DFT results

magnesium oxide (MgO), F<sub>O</sub>-B<sub>Mg</sub>, charge 0, Cs symmetry, atom: the defect's F, with 3 Mg as neighbours by DFT-r2SCAN => largest eigenvalue of the on-site force-constant matrix (all other atoms held fixed) 17.3 eV/Å², on-site force constant along the intermediate principal axis (all other atoms fixed) 7.76 eV/Å², smallest eigenvalue of the on-site force-constant matrix with all other atoms held fixed 7.10 eV/Å²
wurtzite ZnO (P63mc), Li on Zn's site, charge -1, C3v symmetry, atom: the defect's Li, with 4 O as neighbours by DFT-r2SCAN => largest eigenvalue of the on-site force-constant matrix (all other atoms held fixed) 5.01 eV/Å², on-site force constant along the intermediate principal axis (all other atoms fixed) 4.93 eV/Å², smallest eigenvalue of the on-site force-constant matrix with all other atoms held fixed 4.64 eV/Å²
aluminum nitride (AlN), Ti<sub>Al</sub>-Si<sub>Al</sub>, charge -1, C1 symmetry, atom: the defect's Si, with 4 N as neighbours by DFT-r2SCAN => largest eigenvalue of the on-site force-constant matrix (all other atoms held fixed) 40.8 eV/Å², on-site force constant along the intermediate principal axis (all other atoms fixed) 29.4 eV/Å², smallest eigenvalue of the on-site force-constant matrix with all other atoms held fixed 28.2 eV/Å²
rhombohedral LaAlO3 (R-3c), N on O's site next to N on O's site, charge +1, C1 symmetry, atom: one of the defect's two N, with 1 N, 2 Al and 4 La as neighbours by DFT-r2SCAN => largest eigenvalue of the on-site force-constant matrix (all other atoms held fixed) 31.2 eV/Å², on-site force constant along the intermediate principal axis (all other atoms fixed) 17.0 eV/Å², smallest eigenvalue of the on-site force-constant matrix with all other atoms held fixed 8.50 eV/Å²